Computed values

compound; space group; case; method; remark; result
B2 PdAl; Pm-3m; under biaxial strain of -1.2% in the (001) plane; HSE06 hybrid DFT; doubtful: the k-mesh, or the interpolation on it, may be too coarse; "strain-induced change in total energy 1.691 meV per atom; average in-plane normal stress (+ tensile, − compressive) -1.472 GPa"
TiCu3; Pmmn; uniaxially strained by -2% along [010]; PET-OMAD-S (machine-learned potential); -; "strain-induced change in total energy 1.893 meV per atom; axial stress under uniaxial loading (tensile positive) -2.338 GPa"
SnSiO4; I-4; +4.5% biaxial strain in the (001) plane, other dimensions held; DFT (PBEsol); -; "strain-induced change in total energy 7.331 meV per atom; average in-plane normal stress (+ tensile, − compressive) 1.708 GPa"
1T-HfS2; P-3m1; +1% biaxial strain in the (0001) plane; DFT-LDA; -; "strain-induced change in total energy 2.342 meV per atom; average in-plane normal stress (+ tensile, − compressive) 1.789 GPa"
stannite Cu2CdSnS4; -; uniaxially strained by +1.2% along [100]; PET-MAD-S 1.6 (machine-learned potential); -; "strain-induced change in total energy 0.325 meV per atom; axial stress under uniaxial loading (tensile positive) 0.421 GPa"
hexagonal ZnTe; P6_3mc; sheared by +3.38% between the [1-100] and [11-20] axes; DFT (PBEsol); -; "strain-induced change in total energy 2.342 meV per atom; τ_shear 0.795 GPa"
CuF3; R-3c; under biaxial strain of -2.4% in the (10-10) plane; DFT (PBEsol); -; "strain-induced change in total energy 4.561 meV per atom; average in-plane normal stress (+ tensile, − compressive) -2.573 GPa"
MgZn4SSe4; I-4m2; +2% uniaxial strain along [001], other dimensions held; DFT (PBEsol); -; "strain-induced change in total energy 2.383 meV per atom; axial stress under uniaxial loading (tensile positive) 1.694 GPa"
TiRhAs; F-43m; uniaxially strained by +1% along [111]; SCAN+rVV10; -; "strain-induced change in total energy 0.723 meV per atom; axial stress under uniaxial loading (tensile positive) 1.784 GPa"
In3GaAs3Sb; Pm; uniaxially strained by -0.75% along [001]; PET-OMat-S (machine-learned potential); -; "strain-induced change in total energy 0.346 meV per atom; axial stress under uniaxial loading (tensile positive) -0.494 GPa"
ZrPdSn; F-43m; +1% biaxial strain in the (111) plane; optB88-vdW; -; "strain-induced change in total energy 2.739 meV per atom; average in-plane normal stress (+ tensile, − compressive) 2.080 GPa"
YAl2; P6/mmm; under biaxial strain of -1% in the (0001) plane; r2SCAN meta-GGA; doubtful; strain-induced change in total energy 2.028 meV per atom
SiP; P-3m1; under biaxial strain of +2% in the (0001) plane; r²SCAN+D3(BJ); -; "strain-induced change in total energy 10.30 meV per atom; average in-plane normal stress (+ tensile, − compressive) 3.982 GPa"
K4H2ClBr; P2/m; under biaxial strain of -1.5% in the (001) plane; DFT (PBEsol); -; "strain-induced change in total energy 1.044 meV per atom; average in-plane normal stress (+ tensile, − compressive) -0.410 GPa"
Na2LaBiTeS3; Pm; uniaxially strained by +0.5% along [001]; r²SCAN+rVV10+SOC; -; "strain-induced change in total energy 0.116 meV per atom; axial stress under uniaxial loading (tensile positive) 0.279 GPa"
NiAs-type SnCu; P6_3/mmc; under biaxial strain of +2% in the (0001) plane; rev-vdW-DF2; doubtful; strain-induced change in total energy 7.188 meV per atom
La2GeMoO8; I-4; +2.4% biaxial strain parallel to (001), zero out-of-plane strain; r²SCAN+SOC; -; "strain-induced change in total energy 14.69 meV per atom; average in-plane normal stress (+ tensile, − compressive) 6.754 GPa"
zinc-blende BeS; F-43m; -3% biaxial strain in the (001) plane; PET-OMat-S (machine-learned potential); -; "strain-induced change in total energy 14.80 meV per atom; average in-plane normal stress (+ tensile, − compressive) -5.656 GPa"
Mg2Zn2S3Se; P3m1; uniaxially strained by -1% along [11-20]; DFT-LDA; -; "strain-induced change in total energy 0.474 meV per atom; axial stress under uniaxial loading (tensile positive) -0.701 GPa"
Mg4TaNbN6; Cm; under biaxial strain of +2.4% in the (100) plane; PET-OMAD-S (machine-learned potential); -; "strain-induced change in total energy 8.221 meV per atom; average in-plane normal stress (+ tensile, − compressive) 4.160 GPa"
Mg8SeSTe6; Pm; uniaxially strained by +2% along [010]; r2SCAN meta-GGA; -; "strain-induced change in total energy 1.516 meV per atom; axial stress under uniaxial loading (tensile positive) 0.773 GPa"
Cd3Hg2SeTe4; R3m; -1.6% biaxial strain in the (10-10) plane; SevenNet-0 (machine-learned potential); -; "strain-induced change in total energy 2.573 meV per atom; average in-plane normal stress (+ tensile, − compressive) -0.721 GPa"
CaZn4Se4Te; Imm2; +1.5% shear strain between [100] and [010]; PET-OMat-S (machine-learned potential); -; "strain-induced change in total energy 0.245 meV per atom; τ_shear 0.177 GPa"
zinc-blende BP; F-43m; -2.4% biaxial strain in the (111) plane; PBEsol+D3(BJ); -; "strain-induced change in total energy 21.06 meV per atom; average in-plane normal stress (+ tensile, − compressive) -12.45 GPa"